First-principles data

Formula; Space group; Method; ΔE_f [eV/atom]; measured
GaTaO4; C2/m; r2SCAN; -2.68; -
Ba2ZnTeO6; C2/m; r2SCANh; -2.21; -
CuPS; Pnma, no. 62; r2SCAN+rVV10; -0.30; -
Pb₂TiO(AsO₄)₂; C2/c, no. 15; HSE06; -1.70; -
CaNb₂Ru₃; P4/mmm, no. 123; r2SCAN; -0.24; -
AgSbTe; Pnma; HSE06; -0.11; -
SrTa2Os2; I4/mmm; r2SCAN; -0.14; -
MgIr₂Sn₂; P-3m1, no. 164; optB86b-vdW; -0.29; -
RbKP₃; Fmmm, no. 69; r2SCAN; -0.57; -
Cd₄ZnO₅; R3m, no. 160; r2SCAN; -1.22; -
Ca₂C; P4/mmm, no. 123; r2SCAN; -0.07; -
KNa₂Sb; Fm-3m, no. 225; r2SCAN; -0.59; -
Na6MnCl8; Fm-3m; r2SCAN; -2.01; -
tellurium trioxide; R-3c, no. 167; r2SCAN+rVV10; -1.01; formation enthalpy -348 kJ/mol (298 K)
Hf₂ZrN; P6₃/mmc, no. 194; r2SCAN; -0.96; -
Sc5NiPb3; P63/mcm; r2SCAN; -0.56; -